r2SCAN+rVV10 predicts that Ba2TiS4 (Pnma) has a VB1–VB2 splitting of 0.00 eV.
DFT (r2SCAN) predicts that Pd6Cu2Al (Fmmm) has a reflectance (λ = 450 nm) of 54 %, a reflectance (λ = 550 nm) of 60 %, a reflectance (λ = 633 nm) of 64 % and a reflectance (λ = 650 nm) of 65 %.
DFT (r2SCAN) gives KScGe2O6 (C2/c) an unsigned quadrupole coupling constant (QCC) of Sc of 9.91 MHz, a maximum scandium nuclear quadrupole resonance (NQR) frequency of 2.03 MHz, a germanium electric field gradient (Vzz) of -8.25 ×10²¹ V/m², a Ge-site field-gradient asymmetry parameter of 0.28, an unsigned quadrupole coupling constant (QCC) of Ge of 39.1 MHz and a maximum germanium nuclear quadrupole resonance (NQR) frequency of 6.48 MHz.
DFT (r2SCAN) gives CrVSe3 (R-3) a maximum ρλ over the transport axes of 195 ×10⁻¹⁶ Ω m² and a degree of spin polarization of the current of 83 %.
DFT (r2SCAN) gives SrGdCuSe2S (Cmcm) a ΔE_hull of 0.0 meV/atom, a cohesive energy per atom of 4.79 eV/atom and a density ρ of 5.84 g cm⁻³.
r2SCAN+U predicts that Sr2LaFe3O9 (P-3m1) has a La 5d electron count per atom (filled states) of 1.1, a normalized first moment of the occupied La 5d projected density of states about the VBM of -2.92 eV, a La 4f electron count per atom (filled states) of 0.2, a normalized first moment of the occupied La 4f projected density of states about the VBM of -1.98 eV, a Fe 3d electron count per atom (filled states) of 5.6 and a normalized first moment of the occupied Fe 3d projected density of states about the VBM of -5.66 eV.
hybrid DFT (HSE06) predicts that NaHg2InBr4 (P1) has a calculated band gap of 2.84 eV.
DFT (r2SCAN) gives Mg2Zr2CuAgAu2 (P-4m2) a reflectance (λ = 450 nm) of 40 %, a reflectance (λ = 550 nm) of 50 %, a reflectance (λ = 633 nm) of 48 % and a reflectance (λ = 650 nm) of 48 %.
r2SCAN+rVV10 predicts that MgAu2F8 (C2/m) has an Au 5d electron count per atom (filled states) of 8.6, a normalized first moment of the occupied Au 5d projected density of states about the VBM of -2.88 eV, a F 2p electron count per atom (filled states) of 5.6 and a normalized first moment of the occupied F 2p projected density of states about the VBM of -3.26 eV.
DFT (r2SCAN) gives ZrMnAu4 (P4/mmm) an ε″ (interband, 0.5 eV) of 34, an ε″ (interband, 0.75 eV) of 28, an ε″ (interband, 1 eV) of 26, an ε″ (interband, 1.25 eV) of 24, an ε″ (interband, 1.5 eV) of 19 and an ε″ (interband, 2 eV) of 16.
DFT (r2SCAN) predicts that MgAg3Al2 (P4/mmm) has a density of states at the Fermi level of 0.23 per eV per atom.
DFT (r2SCAN) predicts that SrInGe (C2/m) (remark: metallic, and in good metals electrons carry most of the heat) has an electronic thermal conductivity from the Wiedemann–Franz law at 300 K of 15 W/m-K, a B/G ratio of 1.82, a longitudinal elastic wave velocity (vl) of 3.67 km s⁻¹, a shear-wave speed cs of 2.07 km s⁻¹, an average acoustic velocity of 2.30 km s⁻¹, a θD of 228 K and a minimum lattice thermal conductivity of 0.48 W/m-K.
DFT (r2SCAN) gives Sc4MgPdZn2 (R-3m) an optical absorption per unit volume of a small spherical particle in water between 400 and 700 nm of 22 μm²/μm³ and an optical absorption per unit volume of a small spherical particle in water between 700 and 1350 nm of 7.6 μm²/μm³.
DFT (r2SCAN) gives calcite-type aluminum orthoborate a me* in the ab plane of 1.0 m_0 and an effective mass of electrons along the crystallographic c axis of 1.1 m_0.
DFT (r2SCAN) predicts that YAl3N4 (Cm) has a VB1–VB2 splitting of 0.23 eV.
r2SCAN+rVV10 predicts that VTe2 (P-6m2) has a P(EF) of 4 %.
r2SCAN+rVV10 gives CrNb2Te6 (P-1) a density of states at the Fermi level of 0.37 per eV per atom.
r2SCAN+U gives CrTiF6 (P-1) a calculated minimum direct band gap of 1.51 eV.
DFT (r2SCAN) predicts that Zr3SnN2 (P63/mmc) has a closest Zr–N contact distance of 2.28 angstrom and a closest Zr–Sn contact distance of 3.07 angstrom.
r2SCAN shifted to the HSE06 gap gives Li3TlIn2O6 (C2/m) a long-wavelength index of refraction of 2.01, an electronic contribution to the dielectric constant of 4.03, a refractive index at a wavelength of 589 nm of 2.07, a long-wavelength birefringence of 0.060, an optical birefringence at 589 nm of 0.060 and a reciprocal dispersive power of 21.
r2SCAN+rVV10 shifted to the HSE06 gap predicts that GdHBrCl (P-3m1) has a long-wavelength index of refraction of 1.98, an electronic contribution to the dielectric constant of 3.93, a refractive index at a wavelength of 589 nm of 2.02, a long-wavelength birefringence of 0.087, an optical birefringence at 589 nm of 0.097 and a reciprocal dispersive power of 34.
DFT (r2SCAN) predicts that BaAu2GaGe (P4/nmm) has a mean atomic volume of 22.7 Å³ per atom.
hybrid DFT (HSE06) gives RbPbRhF6 (Imma) a calculated minimum direct band gap of 2.95 eV, a calculated Eg (with SOC) of 2.93 eV and a calculated lowest direct bandgap including spin-orbit interaction of 2.95 eV.
r2SCAN+rVV10 predicts that bismuth oxyselenide (C2/c) has a pressure coefficient of the band gap dE_g/dP of -72.1 meV/GPa, a calculated bandgap volume deformation potential αV of 3.96 eV, a calculated logarithmic volume derivative of the minimum direct bandgap of 2.34 eV and a hydrostatic bulk modulus of 54.9 GPa.